First-principles data

When D019 GaFe3 in P63/mmc (-0.8% [0001] uniaxial strain) is calculated with HSE06 (remark: doubtful; without LO-TO splitting), the top optical phonon is 307 cm-1.
When ordered Cd0.75Hg0.25Te in R3m (+2.25% [1-100] uniaxial strain) is calculated with B3PW91, the calculated band gap is 1.06 eV. Measurements on Cd0.75Hg0.25Te (alloy, F-43m) find an optical gap of 1.15 eV (film, electrodeposited as x = 0.72, annealed at 300 C with Hg loss, optical absorption).
When RbBrF2 in P63/mmc is calculated with r²SCAN, the mean electron mass is 1.14 m_e.
When Ni5Mn in Cmmm is calculated with GGA-PBEsol, the longitudinal speed of sound in a polycrystal is 6.220 km/s, the transverse speed of sound in a polycrystal is 3.418 km/s and the elastic Debye temperature is 515.5 K.
When Ca2SrBr6 in P-62m is calculated with r²SCAN (remark: without LO-TO splitting), the top optical phonon is 172 cm-1.
We ran AM05 on Ba2F2ClBr in P4mm and found that its calculated smallest direct gap is 5.140 eV.
When Ga6NP4As in P3m1 is calculated with OFR2, the volume is 18.9 Å³/atom.
When BaHN in I4mm is calculated with r2SCAN+D3(BJ), the hole mass (harmonic mean over directions) is 0.785 m_e.
When Au2S in Pn-3m is calculated with M05-2X, the calculated band gap is 5.33 eV.
When K3TeF in Pm-3m is calculated with r²SCAN, the volume is 29.0 Å³/atom.
We ran HSE06 on Ni2LiP2 in I4/mmm (+4.5% biaxial strain parallel to (001), zero out-of-plane strain) and found that its calculated band gap is 0.00 eV.
When TlLiNa2I4 in Cmmm is calculated with r²SCAN, the energy of formation is -1.37 eV/atom.